First-principles data

crystal; symmetry; case; theory; remark; magnetic moment [μB/atom]
MoVS2Se2; P-6m2, hexagonal; -; BEEF-vdW; doubtful: it relaxed to a cell whose proportions differ from the given one's by over 8%; 0.15
Hf2SnVO8; Cmm2, orthorhombic; -; HSE06; -; 0.08
TaFeCoPb; F-43m, cubic; -; HSE06; -; 0.67
CsScMnCl6; P312, trigonal; -; TASK; -; 0.56
Fe3Ga; Immm; +1% uniaxial strain along [010]; GGA-PBEsol; -; 1.64
MnIn; P4/mmm; -; LDA; -; 1.26
CoNiAgCu; Pmm2, orthorhombic; -; r²SCAN; -; 0.64
BaLaV2O5; P4/mmm, tetragonal; -; r2SCAN+D3(BJ)-ATM; -; 0.49